Calculated properties

Sr4In2N(101) surface (space group I41/amd, No. 141), top layer Sr, then SrN, Sr and In by r2SCAN meta-GGA → isotropic surface stress f (tensile positive) 0.7 N/m